Cu2 Ni1 Sr1 (#160), $\mathrm{V_{Ni}}$ (q = 0), 32-atom host supercell | r2SCAN meta-GGA | mean outward NN displacement Δr around the defect: 0.020 Å | maximum host-atom displacement: 0.189 Å
Nb2 Ta1 Zr1 (#123), $\mathrm{W_{Nb}}$, W doping level: 5% | mBEEF | DOS within ~0.4 eV of E$_F$: 1.439 states/eV per atom